With r2SCAN+rVV10, we obtain for CrMoSe₄ (P6̄m2) a ΔH_f of -0.65 eV/atom.
Calculations on CoIn₅Mg (P4/mmm) with r²SCAN yield a ΔH_f of 0.01 eV/atom.